Simulation summary

monoclinic InGa2Al2Sb5 (010) surface [Cm, No. 8], t_film = 4.4 Å by optPBE-vdW => electron affinity χ 3.93 eV
CoAlCl6, sheet by DFT-LDA => ionisation energy 6.70 eV
Si13C [Imm2], neutral Si vacancy (site 1 of 7), 28-atom cell, C-rich by HSE06 hybrid DFT (remark: doubtful: it includes the strain energy of another functional's geometry) => defect formation enthalpy ΔHf 2.89 eV
monoclinic Cu4CdHgSi2O8 [Pm, No. 6] by PBEsol+D3(BJ) (remark: doubtful: it includes the strain energy of another functional's geometry) => Cu2HgSiO4–Cu2CdSiO4 mixing energy (Pmn21 endmembers as reference) -0.483 meV/atom
monoclinic Zr6NbMoC8 [C2/m, No. 12], P atom occupying a C lattice site (site 2 of 4), 1-in-24 replacement by DFT (PBEsol) (remark: doubtful: the cells may differ in a second way, such as a distortion that only some of them made, so their differences needn't come from the stated change) => DOS within ~0.4 eV of EF 0.235 states/eV per atom
Au2Cu [I4/mmm], (001) surface, 5.7 Å film by HSEsol+SOC => DOS within ~0.2 eV of EF 0.243 states/eV per atom
Fe5NiAl6 [Cmmm] by MS-PBEl => DOS within ~0.4 eV of EF 0.603 states/eV per atom, spin polarization near the Fermi level -46.63 %, largest local magnetic moment (spin contribution) 1.052 Bohr magnetons
La6CN2 [P-1], (110) surface, 9.3 Å film by DFT (PBEsol) => average nearest-neighbor distance 2.420 Å, vertical distance between the film's topmost and bottommost nuclei 6.777 Å, smallest interatomic separation 2.324 Å
monoclinic silver metaborate (001) surface [C2/c, No. 15], t_film = 3.8 Å by GW (G₀W₀@r2SCAN) => theoretical VBM–CBM gap 6.56 eV
hexagonal LaCo3CuC [P6/mmm, No. 191], Ge atom occupying a C lattice site, 1-in-6 replacement by SCAN+rVV10 (remark: doubtful: it includes the strain energy of another functional's geometry) => substitution energy 1.43 eV
orthorhombic Ti4C3O [Cmmm, No. 65], neutral vacancy on the Ti sublattice (next to 4 C and 2 O), 32-atom host supercell, chemical potentials taken from the elemental phases by r2SCAN meta-GGA => defect formation enthalpy ΔHf 4.98 eV
BaAgBiTe3 [P21/m], (010) surface, 6.8 Å film by HISS => ionisation energy 5.03 eV
orthorhombic Ba2AuSe (001) surface [Cmcm, No. 63], t_film = 11.8 Å by HSE06 hybrid DFT => vacuum work function 2.23 eV
trigonal MoRuIrO6 [P3m1, No. 156], neutral H interstitial, 36 atoms/cell by HSE06 hybrid DFT (remark: doubtful) => total spin magnetic moment of the cell 7.404 Bohr magnetons, largest local magnetic moment (spin contribution) 1.792 Bohr magnetons
cubic WSTe (001) surface [F-43m, No. 216], t_film = 15.2 Å by SCAN+rVV10 (remark: doubtful: it includes the strain energy of another functional's geometry) => surface energy 0.60 J/m2
trigonal VMo2TaS8 [P3m1, No. 156] by HSE06+D3(BJ) => largest local magnetic moment (spin contribution) 1.109 Bohr magnetons
orthorhombic TaNbWMo [Cmmm, No. 65] by PBEsol+DMFT => largest long-lived d-shell local moment in the paramagnetic state 0.076 Bohr magnetons, max. instantaneous d moment 1.740 Bohr magnetons, m*/m_band 1.046
monoclinic MoZr2N3 [P21/m, No. 11] by r2SCAN meta-GGA => volume 11.4 Å3/atom
2H-copper(I) gallium oxide, neutral vacancy on the Cu sublattice, 32-atom host supercell, chemical potentials taken from the elemental phases by DFT (PBEsol) => defect formation enthalpy ΔHf 1.20 eV
tetragonal MgHf2Zr [P4mm, No. 99], Zn atom occupying a Mg lattice site, 1-in-9 replacement by r2SCAN meta-GGA => substitution energy -0.25 eV
rhombohedral Be6NiZn (11-20) surface [R-3m, No. 166], t_film = 3.7 Å by SG4 => vacuum work function 4.89 eV
orthorhombic Sc2IrCoGa4 (010) surface [Amm2, No. 38], t_film = 6.1 Å by HISS => DOS within ~0.2 eV of EF 0.538 states/eV per atom
trigonal RhPd (11-20) surface [P3m1, No. 156], t_film = 5.4 Å by DFT (PBEsol) => vacuum work function 4.98 eV
tetragonal Ti4VGa5 (110) surface [P4/mmm, No. 123], t_film = 3.9 Å by DFT (PBEsol) => net magnetic moment μ 0.31 Bohr magnetons per atom
Hf5CN4 [I4/mmm] by r2SCAN+SOC (remark: doubtful: it includes the strain energy of another functional's geometry) => formation energy per atom -1.76 eV/atom
trigonal Sn3PtS8 [P-3m1, No. 164] by rVV10 => volume 22.4 Å3/atom
W5MoAl2 [P-4m2] by DFT (PBEsol) => elastic tensor component C33 512.1 GPa, elastic tensor component C44 123.0 GPa, isotropic Poisson ratio (VRH) 0.264, polycrystalline P-wave velocity 5.596 km/s, S-wave velocity of the polycrystalline material 3.168 km/s, Debye characteristic temperature from elastic data 423.9 K
rhombohedral Cd7HgS7Se [R3m, No. 160], neutral vacancy on the S sublattice (site 3 of 7), 48-atom host supercell, chemical potentials taken from the elemental phases by MS1 (remark: doubtful: it includes the strain energy of another functional's geometry) => defect formation enthalpy ΔHf 2.59 eV
orthorhombic BaP10 [Cmc21, No. 36], Pb atom occupying a P lattice site (site 6 of 8), 1-in-60 replacement by optB88-vdW => theoretical largest Eg near the Fermi energy 0.780 eV, theoretical E_gap (HOMO-LUMO) 0.000 eV
In5Bi [R32], (10-10) surface, 9.9 Å film by DFT-LDA (remark: doubtful: the cells may differ in a second way, such as a distortion that only some of them made, so their differences needn't come from the stated change) => DOS within ~0.2 eV of EF 0.381 states/eV per atom
Zr4SnC2Sb [P-6m2], neutral H interstitial, 32-atom cell by r2SCAN meta-GGA => largest displacement magnitude among host-lattice atoms 0.149 Å
orthorhombic Zr2NbMoS8 [Imm2, No. 44] by r2SCAN+SOC => DOS within ~0.4 eV of EF 0.284 states/eV per atom